DFT results

Compound, Space group, Case, Theory, Result
Ti2VGeSi5, C2, -, DFT-LDA, density of states within about 0.2 eV of the Fermi level 0.345 states/eV per atom
ZrIrCuZn, I-4m2, with the lattice vectors of ZrIrPtZn, HSE12s+SOC, density of states within about 0.2 eV of the Fermi level 0.476 states/eV per atom; mean Fermi velocity 3.506 10⁵ m/s
CoNiB2, Amm2, under an applied pressure of 4 GPa, BEEF-vdW, "density of states within about 0.2 eV of the Fermi level 0.519 states/eV per atom; mean Fermi velocity 3.265 10⁵ m/s; Drude plasma energy (mean over directions) 4.793 eV; resistivity times mean free path, ρλ (mean over directions) 8.177 10⁻¹⁶ Ω m²"
Nb2MoRu, Fm-3m, -, r2SCAN meta-GGA, density of states within about 0.2 eV of the Fermi level 0.459 states/eV per atom; mean Fermi velocity 3.978 10⁵ m/s; shear modulus (Hill average) 110.5 GPa; Young's modulus (Hill average) 287.6 GPa; elastic constant C11 459.8 GPa; elastic constant C12 132.6 GPa
BaLa2Co, R3m, -, r2SCAN meta-GGA, density of states within about 0.2 eV of the Fermi level 0.937 states/eV per atom; mean Fermi velocity 3.077 10⁵ m/s
CuLa2N2, I4/mmm, -, DFT (PBEsol), density of states within about 0.2 eV of the Fermi level 0.322 states/eV per atom; shear modulus (Hill average) 61.38 GPa; Young's modulus (Hill average) 156.0 GPa; elastic constant C11 190.2 GPa; elastic constant C12 89.40 GPa; elastic constant C13 53.97 GPa
tetragonal MoB, -, "+2.25% shear, axes [110] and [001]", r2SCAN meta-GGA, density of states within about 0.2 eV of the Fermi level 0.321 states/eV per atom; energy relative to the unstrained cell 3.681 meV/atom; shear stress 5.085 GPa
HfZr2Ru3, P4/mmm, "-4.5% uniaxial strain along [001], other dimensions held", DFT-LDA, density of states within about 0.2 eV of the Fermi level 0.328 states/eV per atom
Rh2Ni2Mg3In, Fmmm, -, HSE03, density of states within about 0.2 eV of the Fermi level 0.189 states/eV per atom
Ti3Mo3N4, P4mm, -, r2SCAN meta-GGA, density of states within about 0.2 eV of the Fermi level 0.534 states/eV per atom
Au4Al, C2/m, -, DFT (PBEsol), "density of states within about 0.2 eV of the Fermi level 0.294 states/eV per atom; Drude plasma energy (mean over directions) 7.587 eV; resistivity times mean free path, ρλ (mean over directions) 9.762 10⁻¹⁶ Ω m²"
NbAl, Cm, -, HSE06 hybrid DFT, density of states within about 0.2 eV of the Fermi level 0.380 states/eV per atom
ThCr2Si2-type SrCo2Si2, -, -, DFT-LDA, density of states within about 0.2 eV of the Fermi level 0.483 states/eV per atom
HfTiCN, P2/m, -, HSE06 hybrid DFT, density of states within about 0.2 eV of the Fermi level 0.235 states/eV per atom
Ti3Te, Pm-3n, -, r2SCAN meta-GGA, density of states within about 0.2 eV of the Fermi level 1.448 states/eV per atom; shear modulus (Hill average) 20.78 GPa; Young's modulus (Hill average) 59.06 GPa; elastic constant C11 208.7 GPa; elastic constant C12 82.92 GPa; elastic constant C44 7.66 GPa
Ni5Al, Cmmm, [001] axis strained uniaxially by -1.5%, DFT (PBEsol), "density of states within about 0.2 eV of the Fermi level 1.130 states/eV per atom; spin polarisation near the Fermi level -43.15 %; largest spin moment on one atom 0.293 μB; energy relative to the unstrained cell 0.980 meV/atom; uniaxial stress, positive in tension -2.002 GPa"